An In atom (bonded to 5 O; 3.34 Å from the defect) at interstitial H (charge -1; as H on metal; nearest metals Ga at 1.7 Å, Zn at 1.8 Å, Ga at 2.5 Å, In at 2.9 Å and In at 3.2 Å) in amorphous InGaZnO4 (cooled at 3 K/ps) was studied in r2SCAN (remark: not checked against measurements; a learned potential made the glass; usually not the lowest form at this charge; without the cell's charged background, about 0.2 eV higher per unit of positive charge; with the core hole its sign may differ), where its In 1s binding energy shift in the initial-state approximation, relative to the In mean in the pristine film equals 0.00 eV and its initial-state chemical shift of the In 1s XPS binding energy from the same atom's defect-free value equals -0.04 eV.